First-principles data

- a-Hf0.9Mg0.1O1.502N0.265: r²SCAN+rVV10 (remark: a learned potential made the glass) density 9.203 g cm⁻³, E-modulus 147.967 GPa, average cation coordination number 6.049, average nearest-neighbor bond length 2.107 Å, formation energy -3.341 eV/atom
- amorphous 76.8ZnO–8.1Ga2O3–15.1WO3 (mol%): r²SCAN+rVV10 (remark: a learned potential made the glass) mean Born effective charge (BEC) on gallium atoms 2.89 e, mean Born effective charge (BEC) on oxygen atoms -2.02 e, mean Born effective charge (BEC) on tungsten atoms 5.37 e, mean Born effective charge (BEC) on zinc atoms 2.19 e